Simulation summary

Formula; Symmetry; Case; Method; Remark; Result
Ca2IrPd3Sn4; P-4m2; -; DFT-r2SCAN; -; "lattice parameter a 4.393 angstrom; lattice parameter c 11.33 angstrom"
Mg₄Au₆InHg; P2/m, #10; -; DFT-r2SCAN; -; DOS near EF (about ±0.4 eV) 0.244 states/eV per atom
YSc2Zn; P4mm; neutral Sc vacancy (13-fold site), 32-atom cell; HSEsol; -; DOS near EF (about ±0.4 eV) 0.987 states/eV per atom
Sc4CNSe2; P2/m; -; vdW-DF-cx; -; DOS near EF (about ±0.4 eV) 0.290 states/eV per atom
CsInVCl₆ (112̄0); P312, #149; thickness t = 6.5 Å; HISS; not the ground state; largest local magnetic moment (spin contribution) 2.559 Bohr magnetons
PtPd₂Ag₃; P3̄m1, #164; neutral Pt antisite on the Ag site (Pt_Ag), 36-atom supercell; r2SCAN-L; -; DOS near EF (about ±0.4 eV) 0.713 states/eV per atom
HP3-silicon disulfide; -; substitutional Pd on the Si site (Pd_Si), site fraction 1/8; mTASK; -; "net spin magnetisation per cell 1.995 Bohr magnetons; largest local magnetic moment (spin contribution) 0.648 Bohr magnetons"
titanium diselenide; -; slab cut parallel to the (001) plane, thickness t ≈ 8 Å; sX-LDA; -; electron affinity χ 5.63 eV
Sc₃AlO₆; C2/m, #12; substitutional Y on the Sc site (Y_Sc) (5-fold site), site fraction 1/12; optPBE-vdW; doubtful: it includes the strain energy of another functional's geometry; ΔE_sub -0.52 eV
InGa₂AlP₄; Pmm2, #25; substitutional Ge on the In site (Ge_In), site fraction 1/4; DFT-r2SCAN; -; "lattice parameter a 3.914 angstrom; unit-cell edge length b 3.927 angstrom; lattice parameter c 11.14 angstrom; mean dopant–neighbour distance over the 4 closest atoms 2.422 angstrom; lattice volume change on a per-atom basis -0.956 %"
Li₃Ag₃Au₅; Cm, #8; -; OFR2; doubtful: it includes the strain energy of another functional's geometry; energy relative to the composition-weighted average of Li₃Au₈ and Li₃Ag₈ in their C2/m forms -36.34 meV per atom
V15PbAl8C8; P3m1; -; rev-vdW-DF2; -; DOS near EF (about ±0.4 eV) 0.562 states/eV per atom
NiCu3Al3; R3m; -; EAM (force field); doubtful: it relaxed to a cell whose proportions differ from the given one's by over 8%; lowest zone-centre optic mode frequency (negative when imaginary) 39.55 1/cm
CaLa₂Cu₂O₆; I4/mmm, #139; -; DFT-r2SCAN; -; calculated band gap 0.00 eV
W₅MoIr₅Cu; Pm, #6; neutral Ir antisite on the W site (Ir_W) (site 3 of 5), 24-atom supercell; DFT-HSE06; -; DOS near EF (about ±0.4 eV) 0.463 states/eV per atom
Ta₅Pt (100); C2/m, #12; thickness t = 9.6 Å; HISS; -; calculated band gap 0.00 eV